Computed values

Task: estimate the r2SCAN+rVV10 result for CsTbTeCl2 (space group Pnma, orthorhombic).
Answer: E_f -2.25 eV/atom